LAK ΔSCF on r²SCAN geometries gives a Ti atom (bonded to 6 N at 1.84 to 2.40 Å; bonded to the added N; 0.3 Å outside the electrode's outer plane) at N on O's site (2.1 Å into the monoclinic HfO2(010) from the electrode's outer plane) in a stack of metal-insulator-metal stack of monoclinic (010) HfO2 with (001) TiN electrodes and an additional oxygen dose of 3.7 × 10¹⁴ atoms/cm² (remark: atoms' shifts narrowly missed their lab check; one small model of the interface) a core-level Ti 2p binding-energy shift (relative to the same atom without the defect) of 0.09 eV.
HSE06-D3(BJ)//r²SCAN+rVV10 predicts that the etch step (*N)(*O)2Si(NH2) + HF(g) → (*N)(*O)2SiF + NH3(g) (HF replacing NH2, with a neighbouring group of the surface as the proton's relay) on a-Si2N2O slab carrying 1.7 NH2, 3.4 OH and 3.4 NH per nm² of surface (at the silicon atom that originally has 1.63 and 1.64 Å Si-O bonds and 1.71 and 1.72 Å Si-N bonds, losing the 1.71 Å bond, 1.18 nm² per cell) (remark: not checked against measurements; its edge-sharing tetrahedra may be unusually reactive; one patch of a glass that a learned potential made; one site of one small amorphous model; the surface is metastable, as it has a lower form) has a reaction energy (from the separated reactants to the separated products) of -0.82 eV, a reaction energy (from the separated reactants to the adsorbed products, before desorption) of -1.19 eV and a desorption energy of the gaseous product of 0.38 eV.